Calculated properties

Crystal; Space group; Theory; Heat of formation [eV per atom]
monoclinic GeN8Si2Sn2Zr; Pm; MACE-MPA-0 (machine-learned potential); -0.46